DFT results

formula	symmetry	case	theory	remark	result
interstitial C at the coincidence interface of NiAl(110) with Ta-terminated WC-type TaN(0001)	-	solute coverage 1 atom per 1.51 nm², 13:20 coincidence cell, 16.1° rotation, TaN strained 1.5% and -0.6%	PBEsol	not checked against measurements; an idealized interface, with no sites tried inside the TaN	segregation energy from an interstitial site in bulk NiAl (negative if bound) (most stable site) -2.99 eV
initially bare amorphous Al2O3, after adsorbing 7.2 HF per nm²	-	removal of one surface atom as H2O(g), 1.11 nm² cell	HSE06//r²SCAN+rVV10	not checked against measurements; a rebuilt layer, which a real surface needn't reach; an upper bound; one patch of a glass that a learned potential made	removal energy (at the easiest site found, with any ligands taken from the surface) 1.73 eV
Ru(Me-amd)(CO) adsorbed on Ru(10-11)	-	Me-amd: N,N'-dimethylacetamidinate	rev-vdW-DF2	close to its periodic image, so may depend on the cell's size	C-C bond length within the adsorbate 1.51 Å; Ru-C bond length within the adsorbate 1.96 Å; C-O bond length within the adsorbate 1.24 Å
reaction Rh(Me-amd)(CO)2* → Rh(CH3NC(CH2)NCH3)(CO)2* + H* on Si-terminated MnP-type RhSi(011) (axes b < a < c)	-	Me-amd: N,N'-dimethylacetamidinate	RPBE//rev-vdW-DF2	this method puts whole depositions too far uphill	reaction energy (each species adsorbed separately) 0.36 eV
polar orthorhombic (Pca21) ZrO2 with Sr on 3.12% of the cation sites and compensating vacancies on 1.56% of the O sites	-	(111) film at -3% biaxial strain, one quasi-random Zr31SrO63 cell, single domain, axis 1 the long one and 3 along the polarization as counted from fluorite	r2SCAN	not checked against measurements	elastic constant C11 399 GPa; elastic constant C22 370 GPa; elastic constant C33 355 GPa; elastic constant C23 119 GPa; elastic constant C13 129 GPa; elastic constant C12 165 GPa
amorphous indium gallium zinc oxide with an atomic ratio of In:Ga:Zn = 4:2:3	-	Ga atom (with a share of the trapped electrons; neighbours O at 1.87, 1.90 and 1.97 Å; nearest metal In at 2.65 Å; 1.51 Å from the defect) at an O vacancy (charge 0; the missing O was bonded to 1 In and 2 Ga; nearest metals Ga at 1.5 Å, In at 1.7 Å, Ga at 2.9 Å, In at 3.0 Å and Zn at 3.2 Å)	r2SCAN	a learned potential made the glass	gain of s electrons in the atom's sphere (relative to the same atom without the defect) 0.09
interstitial F in amorphous In-Ga-Zn oxide (In:Ga:Zn = 2:1:3)	-	at a site where it rests at charge -1 as a fluoride ion, with F bonded to Zn at 1.99 Å, Zn at 2.00 Å, Zn at 2.34 Å, Zn at 2.36 Å, Fermi level at the conduction band minimum, against ½F2	DD-PBE0	a learned potential made the glass; not checked against measurements; one site in one model; includes a lasting rearrangement of the glass	formation energy (charge -1) -3.10 eV
CsCl-type LuPd	Pm-3m	-	RPBE + Boltzmann transport	the same calculation in r2SCAN missed its lab check	electron mean free path at 295 K, as ρλ over the phonon-limited resistivity 11.1 nm; current-weighted electron mean free path at 295 K 11.4 nm
TiN(111)/o-Hf0.5Zr0.5O2/TiN(111) capacitor with 5.6 excess O atoms/nm²	-	N atom (bonded to 5 Ti at 1.98 to 2.29 Å; 1.9 Å from the defect's centre; 0.7 Å into the electrode from the electrode's outer plane that the polarization points towards) at interstitial H (2.6 Å into the electrode from the electrode's outer plane that the polarization points towards) in a stack	LAK ΔSCF on r²SCAN geometries	atoms' shifts narrowly missed their lab check; one small model of the interface; the oxide has a head-to-head domain wall	core-level N 1s binding-energy shift (relative to the same atom without the defect) -0.50 eV
titanium silicon carbide	#194	interstitial Al (Al_i) diffusion	r2SCAN	-	Bader charge of Al (in the lowest state) 0.12 e; magnetic moment of Al (in the lowest state) 0.0 μB; relaxation volume (in the lowest state) 12.4 Å³; shortest Al-Si distance (in the lowest state) 2.49 Å; shortest Al-Ti distance (in the lowest state) 2.60 Å
IGZO	#10	Al_Ga-O_i associate, Ga and Zn ordered in rows, charge +1, spin 1/2, about Cs symmetry, nucleus: Ga with 5 O at 1.89 to 2.06 Å, 4.28 Å from the atom with the most spin	DD-PBE0 on HSE06 geometries	the isotropic part lacks core polarization	isotropic ⁶⁹Ga hyperfine coupling a -1.29 MHz; axial ⁶⁹Ga hyperfine coupling b (A∥ = a + 2b) 0.15 MHz
gas-phase reaction WO2I2 → WOI2 + O	-	-	ωB97M-V//PBE0-D3(BJ)	not checked against measurements; unsure, as CCSD(T) disagrees	reaction enthalpy at 298 K 645.6 kJ/mol
a free-standing (001) film of 6 cation layers cut from polar orthorhombic (Pca21) Hf0.5Zr0.5O2	-	polar axis c, Hf and Zr in alternate planes, 1×2 cell, with 3 × (F⁻ added on the positive face and O replaced by F on the negative face) per 53 Å² cell	HSE06 on r²SCAN+rVV10 geometries	not checked against measurements; it may have no barrier to the lower form; only metastable; the k-mesh can miss a band edge	electron affinity (from the bulk band edge, polarization's positive face) 2.72 eV; electron affinity (from the bulk band edge, polarization's negative face) 2.83 eV
wurtzite zinc oxide	-	Re_Zn	DD-RSH-CAM	-	zero phonon line (hole capture at charge +2) 2.87 eV; relaxation energy (hole capture at charge +2) 0.86 eV; mean phonon energy (hole capture at charge +2) 73 meV; lower bound on the Huang Rhys factor (hole capture at charge +2) 11.7; classical barrier to nonradiative capture (hole capture at charge +2) 1.19 eV; emission peak if radiative (hole capture at charge +2) 2.02 eV
carbon	#227	Ge_C at the (111) intrinsic stacking fault, charge state 0, relative to its bulk site	r²SCAN (VASP)	not checked against measurements	site energy (0.3 Å from the fault's middle, in hexagonal stacking) -0.506 eV; site energy (1.8 Å from the fault's middle, in hexagonal stacking) -0.270 eV; site energy (2.3 Å from the fault's middle, in cubic stacking) -0.199 eV; site energy (3.9 Å from the fault's middle, in cubic stacking) 0.042 eV; site energy (10.1 Å from the fault's middle, in cubic stacking) -0.001 eV
rock salt titanium nitride	-	relaxed using the r2SCAN functional	LAK + Boltzmann transport with a constant mean free path	the same calculation in r2SCAN missed its lab check	ordinary weak-field Hall coefficient at 295 K (negative if electron-like) -0.873 ×10⁻¹⁰ m³/C